Calculations on the (Hf_Al–Zn_Al) defect complex in wurtzite AlN (charge +1, spin 1/2, about Cs symmetry, nucleus: Al with 4 N at 1.87 to 1.90 Å, 1.9 Å from the atom with the most spin, mean of 2 alike) with PBEsol on HSE06 geometries (remark: the isotropic part lacks core polarization) yield an isotropic ²⁷Al hyperfine coupling a of -15.3 MHz and an axial ²⁷Al hyperfine coupling b (A∥ = a + 2b) of 0.54 MHz. With r²SCAN on HSE06 geometries, we obtain for the (Si_Al–Si_Al) defect complex in θ-Al₂O₃ [C2/m] (charge +1, spin 1/2, on the Al site with 4 O at a mean 1.77 Å and the Al site with 4 O at a mean 1.77 Å, about Cs symmetry, nucleus: Al with 6 O at 1.86 to 2.00 Å, 3.31 Å from the atom with the most spin) (remark: this charge is never the stable one; the isotropic part lacks core polarization) an isotropic ²⁷Al hyperfine coupling a of 75.5 MHz and an axial ²⁷Al hyperfine coupling b (A∥ = a + 2b) of 4.09 MHz.